First-principles data

Ba₂Bi₂O₅ [#14] by HSE06 → theoretical minimum direct energy gap 3.00 eV
Nb₃O [#167] by r2SCAN → net magnetization 0.00 Bohr magnetons per atom
silicon telluride [#162], (10-13) surface plane by r²SCAN+rVV10 → electron work function 4.52 eV
Cd2Sb2O7 [Imma] by r2SCAN → shear modulus of elasticity 87 GPa, Young's modulus 223 GPa